First-principles data

vapor-phase conversion of IrF6 and AlI3 into IrF5I and AlFI2 by exchange of ligands | ωB97X-D3(BJ) | length of the newly formed Ir–I bond in the first product: 2.56 angstrom | Mayer bond order (MBO) of the newly formed Ir–I bond in the first product: 0.92 | partial atomic charge (Hirshfeld) on Ir in product 1: 0.63 e | distance between the newly bonded Al and F atoms in the second product: 1.64 angstrom | MBO(Al–F) for the new bond in the second product: 1.14 | q_Hirshfeld(Al) in product 2: 0.50 e
gaseous IrI(CO)⁺, doublet, cation of: carbonyliodoiridium | ωB97X-D3(BJ) | R_Ir–I: 2.411 angstrom | R_Ir–C: 1.821 angstrom | ∠C–Ir–I: 94 °
gaseous IrI3 | PBE0-D3(BJ) (remark: a ground state's spin is unsure) | Ir-I bond length (central atom to ligand): 2.482 angstrom | intrinsic atomic orbital (IAO) charge of the central Ir atom: 0.36 e | Q_Bader of the central Ir: 0.25 e